crystal & symmetry & case & method & remark & result \\
\hline
Si$_{0.5}$Ge$_{0.5}$(100)(2×1) with one F per dimer atom & - & etch step H(g) → H (on its neighbour Si), with the surface's Ge-Si parted (the first reaction of H• near the Ge-Si dimer bond of (*Si)2(*SiF)GeF), near the site: one Si atom starts bonded to F at 1.59, Ge at 2.38, Ge at 2.39, Ge at 2.46 Å, 1.22 nm² cell & rev-vdW-DF2//r2SCAN+rVV10 & not checked against measurements; its electronic state is in doubt; one random arrangement of the alloy & reaction energy referenced to the separated reactants -1.52 eV \\
a-In-Ga-O (cation ratio In:Ga = 1:5) & - & O atom (bonded to 3 Ga at 1.88 to 2.18 Å), defect-free, quenched sample 4 & HSE06 on r2SCAN geometries & such values missed their lab check; a learned potential made the glass & ¹⁷O quadrupole coupling constant (C_Q) 4.23 MHz \\
a shorted capacitor of polar (Pca21) Hf0.5Zr0.5O2 (001) between Zr-ended ZrB2(0001) electrodes & - & 8 cation planes thick, ordered alloy, AlB2-type ZrB2 strained to fit the film, abrupt single-domain model, polarization counted from cubic fluorite, polarized from bottom to top, with one O moved from the film's outermost layer into the electrode at the bottom interface, one per 79 Å², neutral cell & PBEsol with a finer k-mesh on r2SCAN+rVV10 geometries & the same calculation in r2SCAN+rVV10 missed its lab check; the film became distorted at an interface & reaction energy for oxygen transfer from the film into the electrode 7.59 eV \\
bare (111)-oriented iridium surface & - & ordered monolayer of the sulfonic acid C8H18O3S (R-SO3H → RSO3* + ½ H2, R = octyl), 5.24 molecules per nm², 1 per cell & r2SCAN+rVV10 on rev-vdW-DF2 geometries & not checked against measurements & substrate workfunction (WF) before SAM deposition 5.64 eV \\
wurtzite aluminum nitride & P6$_{3}$mc & C dopant on an Al site, net spin 0 μB at charge +1 and 1 μB at charge 0 & DD-r2SCAN & - & ε(+/0) − E$_{v}$ 4.19 eV; E$_{c}$ − ε(+/0) 2.46 eV \\
Pt monomer at a close-packed step on Ta(110) & - & - & transition-state theory on r2SCAN+rVV10 with PBEsol's prefactor & this method missed its lab check on barriers; the program warned about an electronic state; the slab's magnetism may be an artefact & intralayer hop rate per path on the terrace, 25 °C 1.9 s⁻¹; intralayer hop rate per path on the terrace, 100 °C 440 s⁻¹; intralayer hop rate per path on the terrace, 250 °C 220000 s⁻¹; intralayer hop rate per path on the terrace, 400 °C 6.9e+06 s⁻¹ \\
amorphous SiO2 with 1.4 free OH per nm² & - & one impact of a neutral 25 eV Xe atom, incident along the normal, on a line that passes 0.34 Å from O 0.6 Å below the top and 1.46 Å from Si 1.2 Å below the top, slab at 0 K, at the moment of the greatest force on the projectile & RPBE on r2SCAN geometries & not checked against measurements; one trajectory, not a mean; a learned potential made the glass & PE vs. resting slab + distant projectile 5.61 eV \\
cobalt disilicide (CoSi$_{2}$) & Fm$\bar{3}$m & (111) cleavage through a layer of substitutional Ta on Co sites, fluorite-type structure, 2.05 Ta per nm² or 1 per 4 primitive cells of the plane, neutral cell, cut between atomic planes 1.53 Å apart, with Si outermost on both sides & r2SCAN+rVV10 on r2SCAN geometries & not checked against measurements & change in relaxed cleavage energy per tantalum atom (energy of segregation from the crystal to the cleaved surface, negative means embrittlement) -1.17 eV; relative change in relaxed cleavage energy compared with the pristine crystal -10.0 %; ideal work of separation to form two relaxed surfaces 3.46 J/m² \\
amorphous In-Ga-Zn oxide (In:Ga:Zn = 2:3:1) & - & In atom (bonded to 7 O; to 6 O without the defect; 3.79 Å from the defect) at interstitial H (charge -1; as H on metal; nearest metals In at 1.9 Å, In at 1.9 Å, In at 2.8 Å, Ga at 3.0 Å and Ga at 3.1 Å) & HSE06 on r2SCAN geometries & such values missed their lab check, which had only other elements; a learned potential made the glass; usually not the lowest form at this charge; includes a lasting rearrangement of the glass & QCC C_Q for In-115 -101 MHz \\
a-In-Zn-O (cation ratio In:Zn = 2:1) & - & In atom (bonded to 5 O at 2.08 to 2.16 Å), defect-free, quenched sample 7 & HSE06 on r2SCAN geometries & such values missed their lab check, which had only other elements; a learned potential made the glass & QCC C_Q for In-115 -80 MHz \\
F-terminated Si(110) with one F per top-layer Si atom & - & etch step F(g) → F (on its neighbour Si), with the surface's Si-Si parted (the first reaction of F• near the Si-Si chain bond of (*Si)(*SiF)2SiF), 1.25 nm² cell & HSE06-D3(BJ)//r2SCAN+rVV10 with a ωB97M-V cluster correction & not checked against measurements & reaction energy referenced to the separated reactants -3.45 eV \\
the second transition state in the aqueous cleavage of the Si-N bond of Si(OH)2F-NHSiH3 (a cluster model of silicon nitride) by HO2⁻ (keeping its O-O bond) & - & 3 further explicit waters, etchant at 1 mol/L, associative path; at this point: H transfer & ωB97M-V/SMD//B3LYP-D4 & - & Si(central)–N(leaving) Wiberg index 0.51; IAO net charge q(Si) of the central atom 1.87 e; leaving-nitrogen IAO charge -1.08 e \\
h-boron nitride & P6$_{3}$/mmc & C–Mg complex (C$_{B}$–Mg$_{B}$), at the measured lattice, charge -1, spin 1/2, about C1 symmetry, nucleus: N with 1 C at 1.43 Å and 2 B at 1.44 to 1.51 Å, 1.43 Å from the atom with the most spin & DD-PBE0 on HSE06 geometries & this charge is never the stable one & a$_{iso}$(¹⁴N) -5.95 MHz; axial part b of the ¹⁴N hyperfine interaction (A∥ = a$_{iso}$ + 2b) 0.38 MHz; ¹⁴N NQCC 2.33 MHz; atomic spin population (Voronoi partitioning) 0.011 electrons \\
gaseous TaF3Cl2 & - & name: dichlorotrifluorotantalum & binary-encounter-Bethe (BEB) theory on G0W0 levels//ωB97X-D3(BJ) & not checked against measurements & σ$_{ion}$ (total, electron impact, 15 eV) 0.613 Å²; σ$_{ion}$ (total, electron impact, 20 eV) 3.28 Å²; σ$_{ion}$ (total, electron impact, 30 eV) 7.59 Å²; σ$_{ion}$ (total, electron impact, 50 eV) 11.6 Å²; σ$_{ion}$ (total, electron impact, 70 eV) 13.0 Å²; σ$_{ion}$ (total, electron impact, 100 eV) 13.2 Å² \\
Br-terminated Ge(100)-(2×1) (one Br per dimer atom) & - & etch step (*Ge)2(*GeBr)GeBr + HCl(g) → (*Ge)2GeBrCl + *GeHBr (HCl breaking the Ge-Ge dimer bond), 1.28 nm² cell & r2SCAN+rVV10 & - & zero-point contribution to the activation barrier measured from the adsorbed reactant -0.08 eV; vibrational zero-point correction to the saddle-point energy relative to the infinitely separated reactants -0.06 eV; ΔZPE for reactant adsorption 0.02 eV; zero-point vibrational energy (ZPVE) contribution to the reaction energy from isolated reactants to product 0.05 eV \\
a-Ga-Zn-O (cation ratio Ga:Zn = 5:1) & - & Ga atom (bonded to 4 O at 1.82 to 1.91 Å) (the lower in coupling of 2 such), defect-free, quenched sample 3 & DFT (r2SCAN) & such values missed their lab check; a learned potential made the glass & NQCC C_Q for Ga-71 17.6 MHz; asymmetry parameter η of the electric field gradient tensor 0.26 \\